Simulation summary

| compound | space group | case | theory | remark | defect formation enthalpy ΔHf [eV] |
|---|---|---|---|---|---|
| Hf5Pt3 intermetallic | P63/mcm | neutral Hf vacancy defect (5-fold site), 32-atom supercell, Hf-rich conditions | r2SCAN+SOC | doubtful: it includes the strain energy of another functional's geometry | 3.58 |
| gold antimonide Au7Sb3 | P-1 | neutral antisite Au on the Sb sublattice (10-fold site), 30-atom supercell, Au-rich conditions | HSE06 | doubtful: it includes the strain energy of another functional's geometry | 0.02 |
| TaWS2Se2 | R3m | neutral S vacancy (next to 3 W), 24-atom cell, from the pure elements | MACE-MPA-0 (machine-learned potential) | doubtful: it includes the strain energy of another functional's geometry | 3.30 |
| Ca3Pd4Al4 intermetallic | I-42m | neutral Pd vacancy defect, 33-atom cell, chemical potentials of the pure elements | PBEsol | - | 1.67 |